DFT (PBEsol) run on Cu₂ThK₂S₄ [C2/m, No. 12], ε_biax = +1% in the (100) plane finished: lowest optical phonon at the zone centre (negative if imaginary) = 68.48 cm⁻¹
r2SCAN meta-GGA run on β-PtO₂ [Pnnm, No. 58], -1.5% [001] uniaxial strain finished: lowest optical phonon at the zone centre (negative if imaginary) = 176.6 cm⁻¹
DFT (PBEsol) run on Al₂InPAs₂ [Immm, No. 71] finished: lowest optical phonon at the zone centre (negative if imaginary) = 82.05 cm⁻¹
DFT (PBEsol) run on FeTa₃ [P4/mmm, No. 123] finished: lowest optical phonon at the zone centre (negative if imaginary) = 106.0 cm⁻¹
DFT (PBEsol) run on NaHgBiS4 [I-4] finished: lowest optical phonon at the zone centre (negative if imaginary) = 29.24 cm⁻¹
SevenNet-0 (machine-learned potential) run on PdCuV₆ [Pm3̄, No. 200] finished: lowest optical phonon at the zone centre (negative if imaginary) = 107.0 cm⁻¹
PET-MAD-S 1.6 (machine-learned potential) run on GaIrRuCa₂Si [Pmm2, No. 25] finished: lowest optical phonon at the zone centre (negative if imaginary) = 124.2 cm⁻¹
HSE06 hybrid DFT run on LuHgOS [Cmme] finished: lowest optical phonon at the zone centre (negative if imaginary) = -248.7 cm⁻¹
DFT (PBEsol) run on LaGeN₂F [Cmcm, No. 63] finished: lowest optical phonon at the zone centre (negative if imaginary) = -33.21 cm⁻¹
MACE-MPA-0 (machine-learned potential) run on Hf₅Se [C2/m, No. 12], cell parameters taken from Hf₅Te (remark: doubtful: it relaxed to a cell whose proportions differ from the given one's by over 8%) finished: lowest optical phonon at the zone centre (negative if imaginary) = -45.45 cm⁻¹
PET-MAD-S 1.6 (machine-learned potential) run on SnGe₃Si₆ [Imm2, No. 44], ε_biax = +3% in the (100) plane finished: lowest optical phonon at the zone centre (negative if imaginary) = 62.34 cm⁻¹
PET-MAD-S 1.6 (machine-learned potential) run on PbGe₇ [P3m1, No. 156] (remark: metallic, and in good metals electrons carry most of the heat; the lattice part leaves out scattering by electrons, so may be too high) finished: lowest optical phonon at the zone centre (negative if imaginary) = 33.94 cm⁻¹, mean lattice thermal conductivity at 300 K = 12.02 W/(m K), lattice thermal conductivity across the c axis at 300 K = 14.74 W/(m K), lattice thermal conductivity along the c axis at 300 K = 6.595 W/(m K), mean lattice thermal conductivity at 300 K with a single isotope of each element = 12.87 W/(m K)
DFT (PBEsol) run on Ga₂Cr₅Hf [P4̄m2, No. 115] finished: lowest optical phonon at the zone centre (negative if imaginary) = 119.4 cm⁻¹
r2SCAN+rVV10 run on ZnCuAs [Cmcm, No. 63] finished: lowest optical phonon at the zone centre (negative if imaginary) = 58.15 cm⁻¹
DFT (PBEsol) run on Zr₄CN₃ [R3̄m, No. 166], applied [0001]–[11̄00] shear of +3% finished: lowest optical phonon at the zone centre (negative if imaginary) = 120.2 cm⁻¹
SevenNet-l3i5 (machine-learned potential) run on Pd₃Mo [R3̄m, No. 166], applied [11̄00]–[112̄0] shear of +6.75% finished: lowest optical phonon at the zone centre (negative if imaginary) = 52.20 cm⁻¹